DD-PBE0 on HSE06 geometries predicts that a Br_O center in monoclinic hafnium(IV) oxide (charge 0, spin 1/2, on the O site with 3 Hf at a mean 2.08 Å, about C1 symmetry, nucleus: Hf with 7 O at 2.05 to 2.26 Å, 5.48 Å from the atom with the most spin) has an atomic spin population (Voronoi partitioning) of 0.005 electrons.